First-principles data

We ran r2SCAN meta-GGA on V2Co [I4/mcm] and found that its calculated bandgap energy is 0.0 eV.

We ran DFT (PBEsol) on Ge_Ga (next to 1 Au and 2 Ga) in Sc3Au2Ga4 [C2/m] (site fraction 1/16) and found that its DOS within ~0.4 eV of E_F is 0.488 states/eV per atom.

We ran r²SCAN+rVV10 on a MgPbS2(100) slab [C2/m] (d_slab = 14.0 Å) and found that its calculated bandgap energy is 1.5 eV.

When Ga_Sn in a sheet of HfMoSn2Se8 (site fraction 1/6) is calculated with r2SCAN meta-GGA (remark: doubtful: the cells may differ in a second way, such as a distortion that only some of them made, so their differences needn't come from the stated change), the a is 7.407 Å, the lattice constant b is 13.34 Å, the thickness d from the bottommost to the topmost atom is 3.451 Å and the change in the in-plane area per atom is -0.401 %.

When the (110) surface of Ba2ZnIn [Fm-3m] (14.5 Å film) is calculated with HSE06 hybrid DFT, the work function φ is 2.6 eV.

We ran r2SCAN meta-GGA on Zr_Sc in ScO2 [C2/m] (site fraction 1/8) and found that its a is 6.675 Å, its lattice constant b is 3.383 Å, its unit-cell parameter c is 5.732 Å, its average distance from the dopant site to its 7 nearest neighbors is 2.149 Å and its relative variation of the volume per atom is 1.679 %.

We ran r2SCAN meta-GGA on a HfPtZn(100) slab [Cmcm] (d_slab = 4.3 Å) and found that its E_surf is 1.9 J m-2.

We ran PET-OMAD-S (machine-learned potential) on a NiAs-type CoS(10-10) slab [P63/mmc] (d_slab = 11.4 Å) and found that its E_surf is 0.6 J m-2.